Calculated properties

[PET-OMAD-S (machine-learned potential)] In4AlP2Sb3 [R3m]: lowest optical phonon frequency at Γ (imaginary shown as negative) = 27.74 cm^-1
[DFT (PBEsol)] CsSnSb [R3m]: lowest optical phonon frequency at Γ (imaginary shown as negative) = 49.71 cm^-1
[DFT (PBEsol)] CSi3 [Fmm2]: lowest optical phonon frequency at Γ (imaginary shown as negative) = 212.6 cm^-1
[PET-MAD-S 1.6 (machine-learned potential)] BeLiAgGeS4 [I-4]: lowest optical phonon frequency at Γ (imaginary shown as negative) = 72.83 cm^-1
[DFT (PBEsol)] HfTaGaC [P-3m1]: lowest optical phonon frequency at Γ (imaginary shown as negative) = 58.33 cm^-1, phonon-limited basal-plane resistivity at 300 K = 28.49 micro-ohm cm, e-ph resistivity at 300 K (I ∥ c) = 38.57 micro-ohm cm, λe-ph = 0.296, electronic mean free path ℓ at 300 K = 8.445 nm
[HSE06+D3(BJ)] AsPO2F6 [P-1]: lowest optical phonon frequency at Γ (imaginary shown as negative) = 33.57 cm^-1
[DFT (r2SCAN)] Zr4CuZn [P4/mmm]: lowest optical phonon frequency at Γ (imaginary shown as negative) = 79.92 cm^-1
[PET-OMAD-S (machine-learned potential)] RhPdCuAl [F-43m], +3% biaxial strain in the (111) plane, other dimensions held: lowest optical phonon frequency at Γ (imaginary shown as negative) = 143.3 cm^-1